At the r2SCAN+rVV10 level, one Bi adatom on H/Si(100)-(2×1) with H–Si–Si–H dimers (unreacted with the surface) (remark: this method missed its lab check; rests on an intact structure that is metastable against reacting with the surface) shows a binding energy relative to the free atom (positive = bound) of 0.26 eV.